Simulation summary

excess sulfur atom in a-Ti₃₇Al₂₇C₃₆, average over simulation cells; r²SCAN (remark: not checked against measurements; a site's energy may be too low, if the glass itself settled; a cell of the glass isn't fully settled; the settled glass's own saddles weren't calculated, which makes the barrier unsure; a most stable site has a host atom moved to another place, and a lower one may have been missed; the glass itself settled at a site, which makes this unsure; a learned potential made the glass); ZPE correction to the diffusion activation energy -0.02 eV
amorphous phase of In-Ga-Zn-O with 1:4:1 cation stoichiometry, O atom (bonded to 1 In and 2 Ga at 1.81 to 2.18 Å), melt-quench model no. 6, without defects; r²SCAN (remark: such values missed their lab check; a learned potential made the glass); ¹⁷O QCC (C_Q) 5.43 MHz; electric field gradient asymmetry parameter 0.74
ZnO in the flat-layer P6_3/mmc-type hexagonal structure (planarity imposed), with Li on 16.7% and In on 16.7% of cation sites, relaxed lattice parameters and positions (zero stress), one Zn₃₂Li₈In₈O₄₈ SQS, no configurational averaging; r2SCAN+rVV10; mean net Bader charge of Zn 1.30 e; mean net Bader charge of Li 0.90 e; mean net Bader charge of In 1.87 e; mean net Bader charge of O -1.33 e
wurtzite GaN (P63mc), Sn on Ga's site next to Zn on Ga's site, charge 0, atom: N with 2 Ga at 1.93 Å, 1 Sn at 2.02 Å and 1 Zn at 2.04 Å, 2.0 Å from the defect; PBEsol ΔSCF on r2SCAN geometries (remark: such values missed their lab check); ΔE_B(N 1s) relative to the perfect crystal -0.07 eV
paired Nb_W and P_Se substitutionals at adjacent sites in free-standing monolayer 2H-WSe₂; HSE06 (remark: such values missed their lab check); E(2−/1−) - E_VBM 1.62 eV; E_CBM - E(2−/1−) 0.46 eV; position of the -1/-2 defect transition level relative to E_vac -3.85 eV
oxidative addition [Ir(Me-amd)(CO)] + H₂O → [IrH(Me-amd)(OH)(CO)] in the gas phase, Me-amd: N,N'-dimethylacetamidinate; transition-state theory with Eckart tunneling on ωB97M-V//ωB97X-D3(BJ) (remark: this method missed its lab check on rates; overstated, as the saddle lies below the reactants; may be far slower at low pressure); common logarithm of the limiting high-pressure reaction probability per collision at 100 °C -0.8; common logarithm of the limiting high-pressure reaction probability per collision at 200 °C -1.6; common logarithm of the limiting high-pressure reaction probability per collision at 300 °C -2.1; common logarithm of the limiting high-pressure reaction probability per collision at 400 °C -2.5
molybdenum disilicide (I4/mmm), V_Mo–V_Si complex; r2SCAN + transition-state theory with r2SCAN vibrations (remark: this method missed its lab check on diffusion in compounds; a lower path may exist; uses lower magnetic states in which it wasn't relaxed; an unusually large prefactor, for which the harmonic approximation is untested); log10 of the basal-plane defect diffusion coefficient in cm²/s at 300 °C -36.0
low-density non-crystalline InGaZnO₄ (mass density 4.75 g/cm³), In atom (bonded to 5 O; 2.80 Å from the defect) at an O vacancy (charge +2; the missing O was bonded to 3 In and 1 Ga; nearest metals In at 2.0 Å, In at 2.2 Å, Ga at 2.4 Å, In at 2.8 Å and Zn at 3.6 Å); LAK on r2SCAN geometries (remark: such values missed their lab check, which had only other elements; a learned potential made the glass; includes a lasting rearrangement of the glass); indium-115 quadrupolar coupling C_Q 153 MHz
reaction of adsorbed Al(CH₃)₃F with adsorbed ZrF₃ to adsorbed Al(CH₃)₂F and adsorbed Zr(CH₃)F₃ on Al-terminated D0₂₃-ZrAl₃(110); r2SCAN+rVV10//rev-vdW-DF2 (remark: this method puts whole depositions too far uphill); surface reaction energy ΔE, each adsorbate in its own cell -1.23 eV
rutile germanium oxide, Hg_Ge center, net magnetization 2 μB (q = 0), 1 μB (q = -1); r2SCAN + one-dimensional multiphonon theory with HSE06 coupling (remark: from an extrapolated curve; such values missed their lab check badly, and real capture can be far faster); direct NMP electron capture cross section, 300 K, charge state 0 7.7e-19 cm²
Si–O bond cleavage in Si(OH)₃-OSi(OH)₃ (a cluster model of SiO₂) by H₃PO₄ in aqueous solution, with 1 additional explicit H₂O, etchant 1 mol/L, alternative associative mechanism, not the lowest-barrier path found; LC-ωPBE-D3(BJ)/SMD//B3LYP-D4 (remark: this method missed its lab check); Δ‡G at 25 °C (greatest increase from the reactants or any preceding local minimum) 76.8 kJ mol⁻¹
(Ba, Zr) co-substituted perovskite SrTiO₃ (1 Ba on Sr sites and 1 Zr on Ti sites per 8 formula units), one quasi-random cell, stress-free, space group R3, pseudocubic axes a ≤ b ≤ c; LDA (remark: not checked against measurements; the cell is polar, so this may be a frozen ferroelectric's response; omits the quantum motion that keeps real SrTiO3 non-polar; includes local shifts around the defects); ionic polarisation (point-charge model, formal valences) 14.9 μC/cm²